free pair of neutral fluorine and chlorine atoms, collision treated classically, repulsive wall only, lowest state found, as a function of relative translational energy
functional: scalar-relativistic MP2
remark: not checked against measurements
transport cross section at 100 eV: 2.07 Å²
transport cross section at 300 eV: 1.24 Å²
transport cross section at 1000 eV: 0.551 Å²
transport cross section at 3000 eV: 0.219 Å²

free pair of neutral vanadium and rhodium atoms, collision treated classically, repulsive wall only, lowest state found, as a function of relative translational energy
functional: scalar-relativistic r2SCAN
remark: not checked against measurements
transport cross section at 100 eV: 3.64 Å²
transport cross section at 300 eV: 2.37 Å²
transport cross section at 1000 eV: 1.35 Å²
transport cross section at 3000 eV: 0.705 Å²

free pair of neutral argon and silver atoms, collision treated classically, repulsive wall only, lowest state found, as a function of relative translational energy
functional: scalar-relativistic MP2
remark: not checked against measurements
transport cross section at 100 eV: 4.02 Å²
transport cross section at 300 eV: 2.45 Å²
transport cross section at 1000 eV: 1.32 Å²
transport cross section at 3000 eV: 0.648 Å²

free pair of neutral chromium and gallium atoms, collision treated classically, repulsive wall only, lowest state found, as a function of relative translational energy
functional: scalar-relativistic CCSD(T)
remark: not checked against measurements; less sure, as one determinant describes the pair poorly
transport cross section at 100 eV: 3.61 Å²
transport cross section at 300 eV: 2.17 Å²
transport cross section at 1000 eV: 1.10 Å²
transport cross section at 3000 eV: 0.571 Å²

free pair of neutral molybdenum and cesium atoms, collision treated classically, repulsive wall only, lowest state found, as a function of relative translational energy
functional: scalar-relativistic MP2
remark: not checked against measurements; less sure, as one determinant describes the pair poorly
transport cross section at 100 eV: 5.66 Å²
transport cross section at 300 eV: 3.60 Å²
transport cross section at 1000 eV: 1.97 Å²
transport cross section at 3000 eV: 1.06 Å²

free pair of neutral hydrogen and tantalum atoms, collision treated classically, repulsive wall only, lowest state found, as a function of relative translational energy
functional: scalar-relativistic r2SCAN
remark: not checked against measurements
transport cross section at 100 eV: 1.18 Å²
transport cross section at 300 eV: 0.575 Å²
transport cross section at 1000 eV: 0.223 Å²
transport cross section at 3000 eV: 0.0827 Å²

free pair of neutral iron and bismuth atoms, collision treated classically, repulsive wall only, lowest state found, as a function of relative translational energy
functional: scalar-relativistic MP2
remark: not checked against measurements; less sure, as one determinant describes the pair poorly
transport cross section at 100 eV: 4.80 Å²
transport cross section at 300 eV: 3.06 Å²

free pair of neutral sodium and krypton atoms, collision treated classically, repulsive wall only, lowest state found, as a function of relative translational energy
functional: scalar-relativistic LDA
remark: not checked against measurements
transport cross section at 100 eV: 3.30 Å²
transport cross section at 300 eV: 1.83 Å²
transport cross section at 1000 eV: 0.901 Å²
transport cross section at 3000 eV: 0.406 Å²

free pair of neutral phosphorus and tungsten atoms, collision treated classically, repulsive wall only, lowest state found, as a function of relative translational energy
functional: scalar-relativistic PBE0
remark: not checked against measurements
transport cross section at 100 eV: 3.99 Å²
transport cross section at 300 eV: 2.47 Å²
transport cross section at 1000 eV: 1.29 Å²
transport cross section at 3000 eV: 0.661 Å²

free pair of neutral lithium and niobium atoms, collision treated classically, repulsive wall only, lowest state found, as a function of relative translational energy
functional: scalar-relativistic LDA
remark: not checked against measurements
transport cross section at 100 eV: 1.95 Å²
transport cross section at 300 eV: 1.02 Å²
transport cross section at 1000 eV: 0.436 Å²
transport cross section at 3000 eV: 0.163 Å²

an isolated pair of neutral Al and Ni atoms, lowest electronic state found, classical scattering by the repulsive part of the potential, by centre-of-mass energy
functional: scalar-relativistic ωB97M-V
remark: not checked against measurements
transport cross section at 100 eV: 2.80 Å²
transport cross section at 300 eV: 1.70 Å²
transport cross section at 1000 eV: 0.825 Å²
transport cross section at 3000 eV: 0.379 Å²

an isolated pair of neutral H and Cr atoms, lowest electronic state found, classical scattering by the repulsive part of the potential, by centre-of-mass energy
functional: scalar-relativistic ωB97M-V
remark: not checked against measurements
transport cross section at 100 eV: 0.779 Å²
transport cross section at 300 eV: 0.354 Å²
transport cross section at 1000 eV: 0.117 Å²
transport cross section at 3000 eV: 0.0322 Å²

free pair of neutral arsenic and silver atoms, collision treated classically, repulsive wall only, lowest state found, as a function of relative translational energy
functional: scalar-relativistic PBE0
remark: not checked against measurements
transport cross section at 100 eV: 4.47 Å²
transport cross section at 300 eV: 2.91 Å²
transport cross section at 1000 eV: 1.60 Å²
transport cross section at 3000 eV: 0.840 Å²

free pair of neutral bromine and mercury atoms, collision treated classically, repulsive wall only, lowest state found, as a function of relative translational energy
functional: scalar-relativistic Hartree-Fock
remark: not checked against measurements
transport cross section at 100 eV: 5.15 Å²
transport cross section at 300 eV: 3.33 Å²
transport cross section at 1000 eV: 1.91 Å²
transport cross section at 3000 eV: 1.04 Å²

free pair of neutral hafnium and bismuth atoms, collision treated classically, repulsive wall only, lowest state found, as a function of relative translational energy
functional: scalar-relativistic ωB97M-V
remark: not checked against measurements
transport cross section at 100 eV: 6.08 Å²
transport cross section at 300 eV: 3.93 Å²
transport cross section at 1000 eV: 2.29 Å²
transport cross section at 3000 eV: 1.33 Å²

an isolated pair of neutral K and Ga atoms, lowest electronic state found, classical scattering by the repulsive part of the potential, by centre-of-mass energy
functional: scalar-relativistic LDA
remark: not checked against measurements
transport cross section at 100 eV: 3.61 Å²
transport cross section at 300 eV: 2.06 Å²
transport cross section at 1000 eV: 1.04 Å²
transport cross section at 3000 eV: 0.515 Å²